| compound | case | method | remark | log10(k∞/s⁻¹) at 200 °C | log10(k∞/s⁻¹) at 300 °C | log10(k∞/s⁻¹) at 400 °C |
|---|---|---|---|---|---|---|
| gas-phase reaction GaH2(tBu) → GaH3 + Me2C=CH2 | - | transition-state theory on ωB97M-V//PBE0-D3(BJ) | not checked against measurements | -3.4 | -0.7 | 1.3 |
| gas-phase reaction BMe2(StBu) → BMe2(SH) + Me2C=CH2 | - | transition-state theory on r2SCAN-D4//PBE0-D3(BJ) | not checked against measurements | -8.3 | -4.4 | -1.6 |
| gas-phase reaction GeH3(nPr) → GeH4 + propene | - | transition-state theory on r2SCAN-D4//ωB97M-V | not checked against measurements | -21.2 | -15.2 | -10.9 |
| gas-phase reaction Si(iBu)(NMe2)3 → SiH(NMe2)3 + Me2C=CH2 | - | transition-state theory on PBE0-D3(BJ) | not checked against measurements | -21.2 | -15.2 | -11.0 |
| the gas-phase reaction Si(iBu)F3 → SiHF3 + Me2C=CH2 | - | transition-state theory on ωB97M-V//PBE0-D3(BJ) | not checked against measurements | -20.6 | -14.8 | -10.6 |
| gas-phase reaction BCl2(NHtBu) → BCl2(NH2) + Me2C=CH2 | - | transition-state theory on PBE0-D3(BJ) | not checked against measurements | -17.5 | -11.9 | -8.0 |
| the gas-phase reaction SnH3(hmds) → SnH2 + SiMe3(NHSiMe3) | hmds: bis(trimethylsilyl)amido | transition-state theory on ωB97M-V//PBE0-D3(BJ) | not checked against measurements | -9.6 | -5.6 | -2.8 |
| gas-phase reaction GaH2Cl → GaH + HCl | - | transition-state theory on r2SCAN-D4//PBE0-D3(BJ) | not checked against measurements | -8.9 | -4.9 | -2.1 |
| gas-phase reaction Hf(nPr)(NMe2)3 → HfH(NMe2)3 + propene | - | transition-state theory on CCSD(T)//PBE0-D3(BJ) | not checked against measurements | -2.6 | 0.2 | 2.1 |
| the gas-phase reaction Ti(NHtBu)4 → Ti(NH2)(NHtBu)3 + Me2C=CH2 | - | transition-state theory on r2SCAN-D4//PBE0-D3(BJ) | not checked against measurements | -14.7 | -9.8 | -6.4 |
| gas-phase reaction ZnHEt → ZnH2 + C2H4 | - | transition-state theory on CCSD(T)//PBE0-D3(BJ) | not checked against measurements | -7.7 | -4.1 | -1.6 |
| the gas-phase reaction Ag(OEt) → Ag(OH) + C2H4 | - | transition-state theory on ωB97M(2)//ωB97M-V | not checked against measurements; the program warned about an electronic state | -10.4 | -6.2 | -3.3 |
| gas-phase reaction Ge(nBu)Cl3 → GeHCl3 + C4H8 | C4H8: 1-butene | transition-state theory on PBE0-D3(BJ) | not checked against measurements | -22.2 | -16.0 | -11.6 |
| the gas-phase reaction Ge(NEt2)2 → GeH(NEt2) + EtN=CHMe | - | transition-state theory on PBE0-D3(BJ) | not checked against measurements | -1.1 | 1.5 | 3.3 |
| gas-phase reaction BH2(NMe2) → BH3 + MeN=CH2 | - | transition-state theory on ωB97M-V | not checked against measurements; the saddle lies below the separated products | -11.9 | -7.4 | -4.2 |
| the gas-phase reaction Pb(OEt)4 → PbH(OEt)3 + MeCHO | - | transition-state theory on PBE0-D3(BJ) | not checked against measurements | -5.9 | -2.6 | -0.2 |
| gas-phase reaction ZrCl3(NEtMe) → ZrCl3(NHMe) + C2H4 | - | transition-state theory on ωB97M(2)//PBE0-D3(BJ) | not checked against measurements | -21.0 | -14.9 | -10.6 |
| the gas-phase reaction Sn(NMe2)2 → SnH(NMe2) + MeN=CH2 | - | transition-state theory on PBE0-D3(BJ) | not checked against measurements | -2.0 | 0.8 | 2.7 |
| gas-phase reaction Sn(iPr)Cl3 → SnHCl3 + propene | - | transition-state theory on r2SCAN-D4//PBE0-D3(BJ) | not checked against measurements | -20.0 | -14.1 | -10.0 |
| gas-phase reaction SeH(vinyl) → SeH2 + C2H2 | - | transition-state theory on CCSD(T)//PBE0-D3(BJ) | not checked against measurements | -22.1 | -15.7 | -11.1 |
| gas-phase reaction SiMe3(OMe) → SiHMe3 + HCHO | - | transition-state theory on ωB97M-V//PBE0-D3(BJ) | not checked against measurements | -22.1 | -16.0 | -11.7 |
| gas-phase reaction Ti(OMe)3(OiPr) → Ti(OH)(OMe)3 + propene | - | transition-state theory on CCSD(T)//PBE0-D3(BJ) | not checked against measurements | -14.5 | -9.6 | -6.2 |
| the gas-phase reaction GeH3(OtBu) → GeH2 + tBuOH | - | transition-state theory on r2SCAN-D4//PBE0-D3(BJ) | not checked against measurements | -10.4 | -6.2 | -3.3 |
| gas-phase reaction GaH2(NHtBu) → GaH2(NH2) + Me2C=CH2 | - | transition-state theory on ωB97M(2)//PBE0-D3(BJ) | not checked against measurements | -21.1 | -15.0 | -10.7 |